{"formula": "MgSnO3", "sg": "R3c", "case": "-2% uniaxial strain along [0001]", "xc": "PET-OMat-S (machine-learned potential)", "strain energy [meV per atom]": 2.808, "uniaxial stress (tension positive) [GPa]": -4.002}
{"formula": "monoclinic HfO4Sn", "sg": "P2/c, No. 13", "case": "(010) biaxial strain, ε = -1.2%", "xc": "DFT-PBE", "strain energy [meV per atom]": 2.382, "average in-plane normal stress (+ tensile, − compressive) [GPa]": -2.090}
{"formula": "tausonite (strontium titanium trioxide)", "case": "-1% uniaxial strain parallel to [110]", "xc": "PET-MAD-S 1.6 (machine-learned potential)", "strain energy [meV per atom]": 1.060, "uniaxial stress (tension positive) [GPa]": -2.866}
{"formula": "monoclinic Cu2H2OS", "sg": "Pm, No. 6", "case": "(001) biaxial strain, ε = -1.6%", "xc": "DFT-PBE", "strain energy [meV per atom]": 1.154, "average in-plane normal stress (+ tensile, − compressive) [GPa]": -0.863}
{"formula": "orthorhombic Mo3S6Te2W", "sg": "Imm2, No. 44", "case": "(010) biaxial strain, ε = +3%", "xc": "rev-vdW-DF2", "strain energy [meV per atom]": 23.91, "average in-plane normal stress (+ tensile, − compressive) [GPa]": 6.204}
{"formula": "trigonal Mg4SeTe3", "sg": "P3m1, No. 156", "case": "(0001) biaxial strain, ε = -1%", "xc": "DFT (LDA)", "strain energy [meV per atom]": 1.282, "average in-plane normal stress (+ tensile, − compressive) [GPa]": -0.655}
{"formula": "hexagonal Ge3N8Si3", "sg": "P-6, No. 174", "case": "-1.5% uniaxial strain parallel to [1-100]", "xc": "PET-OMat-S (machine-learned potential)", "strain energy [meV per atom]": 2.117, "uniaxial stress (tension positive) [GPa]": -3.804}
{"formula": "tetragonal Ba4O15PbTi5", "sg": "P4/mmm, No. 123", "case": "-0.5% uniaxial strain parallel to [110]", "xc": "DFT-r2SCAN", "strain energy [meV per atom]": 0.345, "uniaxial stress (tension positive) [GPa]": -1.484}